Relaxed structures from a DFT study of the reaction O-H* + O-SiH3* → (O)2SiH2* + H2 (later ligand exchange; following O-H* + SiH3(NiPr2) → O-SiH3* + HNiPr2; the grafted Si is bonded to one O of the surface) on Si(100)-(2×1), with one OH and one H on each dimer, and every OH on the same side of the row

They can include metastable forms, forms that only their symmetry keeps from distorting, and reference structures, such as a clean host or a free molecule. Many lattices were held, and may come from another functional. Learned potentials proposed many of the starting structures, and made any amorphous part.

A slab (26 H, 4 O and 57 Si atoms), relaxed in r2SCAN+rVV10 with the first 32 atoms held:
87
Lattice="10.8715 0 0 0 10.8715 0 0 0 25" pbc="T T F"
H 0.806 0.806 6.005
H 6.239 0.804 6
H 1.912 1.912 6.005
H 7.35 1.914 6
H 3.524 3.524 6.005
H 8.957 3.522 6
H 4.63 4.63 6.005
H 10.068 4.632 6
H 0.804 6.239 6
H 6.242 6.242 6.005
H 7.348 7.348 6.005
H 1.914 7.35 6
H 3.522 8.957 6
H 8.959 8.959 6.005
H 4.632 10.068 6
H 10.066 10.066 6.005
Si 0 0 6.928
Si 5.436 0 6.928
Si 2.718 2.718 6.928
Si 8.154 2.718 6.928
Si 0 5.436 6.928
Si 5.436 5.436 6.928
Si 2.718 8.154 6.928
Si 8.154 8.154 6.928
Si 4.077 1.359 8.287
Si 9.513 1.359 8.287
Si 1.359 4.077 8.287
Si 6.795 4.077 8.287
Si 4.077 6.795 8.287
Si 9.513 6.795 8.287
Si 1.359 9.513 8.287
Si 6.795 9.513 8.287
Si 8.131 0.024 9.642
Si 5.458 2.698 9.642
Si 10.849 2.74 9.643
Si 8.177 5.41 9.641
Si 2.695 5.458 9.643
Si 0.023 8.133 9.64
Si 5.413 8.176 9.641
Si 2.736 10.851 9.643
Si 1.357 1.361 10.925
Si 4.078 4.078 10.92
Si 6.796 6.791 10.914
Si 9.517 9.517 10.917
Si 6.797 1.363 11.077
Si 9.512 4.073 11.08
Si 1.357 6.794 11.077
Si 4.073 9.512 11.074
Si 2.731 2.71 12.24
Si 5.448 5.427 12.238
Si 8.171 8.137 12.221
Si 0.004 10.868 12.247
Si 8.159 2.712 12.484
Si 0.004 5.429 12.474
Si 2.718 8.151 12.473
Si 5.437 10.87 12.464
Si 9.584 1.283 13.741
Si 4.017 1.422 13.727
Si 1.439 4.003 13.719
Si 6.732 4.142 13.731
Si 4.154 6.724 13.714
Si 9.449 6.858 13.721
Si 6.877 9.436 13.682
Si 1.291 9.576 13.727
Si 2.227 0.491 14.938
Si 0.526 2.204 14.945
Si 4.937 3.218 14.939
Si 3.232 4.94 14.939
Si 7.644 5.95 14.929
Si 5.945 7.672 14.92
Si 10.368 8.651 14.935
Si 8.646 10.353 14.941
H 2.587 0.131 16.342
H 5.301 2.855 16.342
H 8 5.615 16.34
H 10.733 8.281 16.336
O 5.581 8.232 16.448
O 0.158 2.641 16.497
O 2.86 5.482 16.471
O 8.197 10.812 16.474
H 8.482 2.9 16.558
H 7.534 10.254 16.896
H 2.283 4.916 16.994
H 4.959 7.701 16.958
Si 9.695 2.928 17.413
H 9.846 4.276 18.015
H 9.599 1.919 18.489

A slab (26 H, 4 O and 57 Si atoms), relaxed in r2SCAN+rVV10 with the first 32 atoms held:
87
Lattice="10.8715 0 0 0 10.8715 0 0 0 25" pbc="T T F"
H 0.806 0.806 6.005
H 6.239 0.804 6
H 1.912 1.912 6.005
H 7.35 1.914 6
H 3.524 3.524 6.005
H 8.957 3.522 6
H 4.63 4.63 6.005
H 10.068 4.632 6
H 0.804 6.239 6
H 6.242 6.242 6.005
H 7.348 7.348 6.005
H 1.914 7.35 6
H 3.522 8.957 6
H 8.959 8.959 6.005
H 4.632 10.068 6
H 10.066 10.066 6.005
Si 0 0 6.928
Si 5.436 0 6.928
Si 2.718 2.718 6.928
Si 8.154 2.718 6.928
Si 0 5.436 6.928
Si 5.436 5.436 6.928
Si 2.718 8.154 6.928
Si 8.154 8.154 6.928
Si 4.077 1.359 8.287
Si 9.513 1.359 8.287
Si 1.359 4.077 8.287
Si 6.795 4.077 8.287
Si 4.077 6.795 8.287
Si 9.513 6.795 8.287
Si 1.359 9.513 8.287
Si 6.795 9.513 8.287
Si 8.131 0.024 9.641
Si 5.457 2.698 9.642
Si 10.849 2.74 9.644
Si 8.178 5.409 9.641
Si 2.695 5.458 9.641
Si 0.022 8.133 9.64
Si 5.413 8.177 9.642
Si 2.735 10.853 9.644
Si 1.355 1.361 10.929
Si 4.075 4.078 10.92
Si 6.797 6.791 10.911
Si 9.516 9.517 10.917
Si 6.798 1.363 11.076
Si 9.512 4.072 11.082
Si 1.357 6.794 11.074
Si 4.073 9.515 11.074
Si 2.726 2.714 12.244
Si 5.446 5.429 12.232
Si 8.171 8.137 12.222
Si -0.001 10.868 12.251
Si 5.438 0.002 12.464
Si 8.159 2.71 12.486
Si 0.005 5.429 12.474
Si 2.718 8.15 12.468
Si 4.017 1.427 13.727
Si 1.434 4.004 13.73
Si 6.727 4.144 13.724
Si 4.151 6.722 13.708
Si 9.45 6.858 13.722
Si 6.878 9.438 13.682
Si 1.291 9.572 13.724
Si 9.582 1.28 13.752
Si 2.233 0.483 14.934
Si 4.94 3.221 14.945
Si 3.235 4.934 14.947
Si 7.64 5.949 14.922
Si 5.943 7.671 14.914
Si 10.366 8.653 14.937
Si 0.532 2.189 14.95
Si 8.637 10.356 14.953
H 2.594 0.124 16.338
H 5.311 2.856 16.344
H 7.986 5.607 16.333
H 10.738 8.272 16.335
O 5.592 8.233 16.445
O 0.182 2.573 16.516
O 2.896 5.364 16.521
O 8.165 10.802 16.48
H 1.98 5.598 16.709
H 10.869 5.105 16.772
H 7.476 10.255 16.874
H 5.046 7.659 16.993
Si 10.581 3.811 17.467
H 9.129 3.74 17.736
H 0.471 3.776 18.734

A slab (26 H, 4 O and 57 Si atoms), relaxed in r2SCAN+rVV10 with the first 32 atoms held:
87
Lattice="10.8715 0 0 0 10.8715 0 0 0 25" pbc="T T F"
H 0.806 0.806 6.005
H 6.239 0.804 6
H 1.912 1.912 6.005
H 7.35 1.914 6
H 3.524 3.524 6.005
H 8.957 3.522 6
H 4.63 4.63 6.005
H 10.068 4.632 6
H 0.804 6.239 6
H 6.242 6.242 6.005
H 7.348 7.348 6.005
H 1.914 7.35 6
H 3.522 8.957 6
H 8.959 8.959 6.005
H 4.632 10.068 6
H 10.066 10.066 6.005
Si 0 0 6.928
Si 5.436 0 6.928
Si 2.718 2.718 6.928
Si 8.154 2.718 6.928
Si 0 5.436 6.928
Si 5.436 5.436 6.928
Si 2.718 8.154 6.928
Si 8.154 8.154 6.928
Si 4.077 1.359 8.287
Si 9.513 1.359 8.287
Si 1.359 4.077 8.287
Si 6.795 4.077 8.287
Si 4.077 6.795 8.287
Si 9.513 6.795 8.287
Si 1.359 9.513 8.287
Si 6.795 9.513 8.287
Si 8.131 0.023 9.641
Si 5.457 2.695 9.64
Si 10.85 2.74 9.644
Si 8.18 5.412 9.641
Si 2.694 5.459 9.641
Si 0.02 8.132 9.642
Si 5.412 8.177 9.642
Si 2.736 10.855 9.644
Si 1.357 1.364 10.929
Si 4.072 4.073 10.916
Si 6.799 6.795 10.911
Si 9.51 9.514 10.92
Si 6.796 1.361 11.075
Si 9.516 4.076 11.081
Si 1.356 6.794 11.076
Si 4.074 9.517 11.074
Si 5.452 5.42 12.22
Si 8.159 8.145 12.235
Si 0.005 10.864 12.243
Si 2.722 2.719 12.251
Si 5.438 0 12.469
Si 8.16 2.712 12.476
Si 0.008 5.431 12.482
Si 2.716 8.154 12.466
Si 9.584 1.282 13.73
Si 4.016 1.427 13.726
Si 1.436 4.009 13.748
Si 6.731 4.141 13.721
Si 4.153 6.713 13.68
Si 9.448 6.861 13.723
Si 6.865 9.44 13.712
Si 1.291 9.575 13.728
Si 2.231 0.489 14.937
Si 4.935 3.227 14.937
Si 7.642 5.948 14.922
Si 5.919 7.644 14.915
Si 10.371 8.648 14.945
Si 8.659 10.349 14.948
Si 0.524 2.192 14.95
Si 3.231 4.955 14.951
H 2.591 0.128 16.34
H 5.316 2.859 16.336
H 7.989 5.599 16.332
H 10.734 8.282 16.346
O 5.354 7.991 16.447
O 0.134 2.559 16.51
O 2.784 5.431 16.475
O 8.246 10.678 16.53
H 7.937 0.703 16.709
H 8.469 2.718 16.748
H 3.335 6.115 16.871
H 5.938 8.516 17.005
Si 9.754 2.96 17.475
H 9.82 4.392 17.839
H 9.775 2.118 18.691

A slab (26 H, 4 O and 57 Si atoms), relaxed in r2SCAN+rVV10 with the first 32 atoms held:
87
Lattice="10.8715 0 0 0 10.8715 0 0 0 27.5" pbc="T T F"
H 0.806 0.806 6.006
H 6.239 0.804 6
H 1.912 1.912 6.006
H 7.35 1.914 6
H 3.524 3.524 6.006
H 8.957 3.522 6
H 4.63 4.63 6.006
H 10.068 4.632 6
H 0.804 6.239 6
H 6.242 6.242 6.006
H 7.348 7.348 6.006
H 1.914 7.35 6
H 3.522 8.957 6
H 8.959 8.959 6.006
H 4.632 10.068 6
H 10.066 10.066 6.006
Si 0 0 6.928
Si 5.436 0 6.928
Si 2.718 2.718 6.928
Si 8.154 2.718 6.928
Si 0 5.436 6.928
Si 5.436 5.436 6.928
Si 2.718 8.154 6.928
Si 8.154 8.154 6.928
Si 4.077 1.359 8.287
Si 9.513 1.359 8.287
Si 1.359 4.077 8.287
Si 6.795 4.077 8.287
Si 4.077 6.795 8.287
Si 9.513 6.795 8.287
Si 1.359 9.513 8.287
Si 6.795 9.513 8.287
Si 8.131 0.022 9.643
Si 5.456 2.695 9.641
Si 10.85 2.742 9.643
Si 8.181 5.413 9.64
Si 2.694 5.458 9.642
Si 0.02 8.131 9.642
Si 5.414 8.178 9.641
Si 2.739 10.854 9.643
Si 1.36 1.365 10.924
Si 4.071 4.072 10.917
Si 6.801 6.797 10.912
Si 9.51 9.511 10.919
Si 6.795 1.361 11.077
Si 9.516 4.078 11.08
Si 1.355 6.793 11.076
Si 4.078 9.518 11.074
Si 5.454 5.421 12.216
Si 8.162 8.143 12.242
Si 0.009 10.86 12.233
Si 2.722 2.716 12.252
Si 5.44 0.001 12.477
Si 8.16 2.714 12.473
Si 0.007 5.431 12.484
Si 2.72 8.154 12.461
Si 9.588 1.277 13.712
Si 4.015 1.429 13.732
Si 1.433 4.006 13.747
Si 6.73 4.142 13.717
Si 4.155 6.715 13.676
Si 9.449 6.858 13.733
Si 6.864 9.437 13.722
Si 1.296 9.575 13.72
Si 2.225 0.489 14.938
Si 0.508 2.187 14.946
Si 4.938 3.229 14.936
Si 3.237 4.953 14.938
Si 7.642 5.941 14.928
Si 5.919 7.638 14.923
Si 10.376 8.656 14.936
Si 8.654 10.36 14.939
H 2.582 0.121 16.341
H 5.309 2.877 16.34
H 7.975 5.581 16.339
H 10.744 8.301 16.34
O 0.054 2.546 16.496
O 2.797 5.42 16.471
O 5.35 7.981 16.453
O 8.129 10.74 16.475
H 10.721 5.099 16.558
H 3.358 6.092 16.874
H 8.705 0.448 16.985
H 5.913 8.542 16.997
Si 10.718 3.892 17.422
H 9.408 3.767 18.105
H 0.922 3.976 18.433

A slab (26 H, 4 O and 57 Si atoms), relaxed in r2SCAN+rVV10 with the first 32 atoms held:
87
Lattice="10.8715 0 0 0 10.8715 0 0 0 27.5" pbc="T T F"
H 0.806 0.806 6.006
H 6.239 0.804 6
H 1.912 1.912 6.006
H 7.35 1.914 6
H 3.524 3.524 6.006
H 8.957 3.522 6
H 4.63 4.63 6.006
H 10.068 4.632 6
H 0.804 6.239 6
H 6.242 6.242 6.006
H 7.348 7.348 6.006
H 1.914 7.35 6
H 3.522 8.957 6
H 8.959 8.959 6.006
H 4.632 10.068 6
H 10.066 10.066 6.006
Si 0 0 6.928
Si 5.436 0 6.928
Si 2.718 2.718 6.928
Si 8.154 2.718 6.928
Si 0 5.436 6.928
Si 5.436 5.436 6.928
Si 2.718 8.154 6.928
Si 8.154 8.154 6.928
Si 4.077 1.359 8.287
Si 9.513 1.359 8.287
Si 1.359 4.077 8.287
Si 6.795 4.077 8.287
Si 4.077 6.795 8.287
Si 9.513 6.795 8.287
Si 1.359 9.513 8.287
Si 6.795 9.513 8.287
Si 8.134 0.024 9.645
Si 5.473 2.699 9.637
Si 10.845 2.741 9.64
Si 8.159 5.414 9.645
Si 2.696 5.463 9.641
Si 0.024 8.148 9.645
Si 5.412 8.174 9.645
Si 2.738 10.833 9.638
Si 1.345 1.335 10.9
Si 4.101 4.092 10.902
Si 6.775 6.788 10.937
Si 9.52 9.53 10.935
Si 6.807 1.365 11.082
Si 9.496 4.073 11.07
Si 1.365 6.812 11.072
Si 4.072 9.499 11.085
Si 2.774 2.662 12.148
Si 8.181 8.126 12.221
Si 10.862 0.026 12.286
Si 5.406 5.448 12.289
Si 10.864 5.445 12.428
Si 8.159 2.72 12.504
Si 2.721 8.145 12.51
Si 5.448 10.862 12.455
Si 1.464 3.974 13.528
Si 4.023 1.414 13.699
Si 6.719 4.153 13.739
Si 9.455 6.849 13.732
Si 6.877 9.419 13.667
Si 1.29 9.592 13.74
Si 9.585 1.323 13.822
Si 4.113 6.719 13.834
Si 2.236 0.513 14.936
Si 0.599 2.289 14.917
Si 4.929 3.201 14.932
Si 3.148 4.83 14.927
Si 7.651 5.944 14.949
Si 10.37 8.655 14.94
Si 8.626 10.335 14.943
Si 5.956 7.679 14.97
H 2.618 0.174 16.339
H 5.273 2.815 16.332
H 10.855 5.463 16.263
H 8.024 5.574 16.347
H 10.722 8.298 16.348
O 0.474 2.985 16.43
O 2.446 4.913 16.438
O 5.575 8.194 16.498
O 7.992 10.588 16.47
H 6.147 8.891 16.843
Si 0.919 4.502 16.899
H 8.557 0.152 17.116
H 3.304 2.907 18.234
H 0.854 4.556 18.368
H 2.929 2.411 18.645

A slab (24 H, 4 O and 57 Si atoms), relaxed in r2SCAN+rVV10 with the first 32 atoms held:
85
Lattice="10.8715 0 0 0 10.8715 0 0 0 27.5" pbc="T T F"
H 0.806 0.806 6.006
H 6.239 0.804 6
H 1.912 1.912 6.006
H 7.35 1.914 6
H 3.524 3.524 6.006
H 8.957 3.522 6
H 4.63 4.63 6.006
H 10.068 4.632 6
H 0.804 6.239 6
H 6.242 6.242 6.006
H 7.348 7.348 6.006
H 1.914 7.35 6
H 3.522 8.957 6
H 8.959 8.959 6.006
H 4.632 10.068 6
H 10.066 10.066 6.006
Si 0 0 6.928
Si 5.436 0 6.928
Si 2.718 2.718 6.928
Si 8.154 2.718 6.928
Si 0 5.436 6.928
Si 5.436 5.436 6.928
Si 2.718 8.154 6.928
Si 8.154 8.154 6.928
Si 4.077 1.359 8.287
Si 9.513 1.359 8.287
Si 1.359 4.077 8.287
Si 6.795 4.077 8.287
Si 4.077 6.795 8.287
Si 9.513 6.795 8.287
Si 1.359 9.513 8.287
Si 6.795 9.513 8.287
Si 8.127 0.023 9.639
Si 5.44 2.702 9.647
Si 10.849 2.745 9.639
Si 8.17 5.432 9.647
Si 2.696 5.455 9.646
Si 0.026 8.113 9.636
Si 5.417 8.176 9.646
Si 2.759 10.846 9.636
Si 1.385 1.368 10.892
Si 4.061 4.078 10.946
Si 6.794 6.811 10.945
Si 9.503 9.487 10.891
Si 6.777 1.358 11.066
Si 9.514 4.094 11.066
Si 1.361 6.782 11.086
Si 4.089 9.511 11.086
Si 0.057 10.815 12.14
Si 2.693 2.718 12.276
Si 5.446 5.427 12.254
Si 8.154 8.179 12.275
Si 8.139 2.732 12.426
Si 5.444 0 12.496
Si -0.001 5.428 12.496
Si 2.736 8.135 12.472
Si 9.613 1.257 13.515
Si 4.003 1.427 13.735
Si 6.735 4.137 13.74
Si 4.154 6.715 13.739
Si 9.443 6.868 13.735
Si 1.303 9.567 13.693
Si 1.392 3.992 13.799
Si 6.878 9.477 13.798
Si 2.206 0.482 14.924
Si 0.429 2.111 14.903
Si 4.929 3.218 14.947
Si 7.653 5.942 14.947
Si 10.388 8.665 14.924
Si 8.757 10.442 14.902
Si 3.219 4.937 14.975
Si 5.934 7.65 14.974
H 2.533 0.108 16.332
H 8.134 2.737 16.285
H 5.292 2.847 16.348
H 8.023 5.581 16.349
H 10.76 8.338 16.332
O 8.65 0.262 16.42
O 10.608 2.214 16.422
O 2.847 5.46 16.503
O 5.412 8.023 16.504
Si 9.089 1.779 16.894
H 2.381 4.844 17.076
H 6.026 8.502 17.069
H 9.055 1.812 18.366
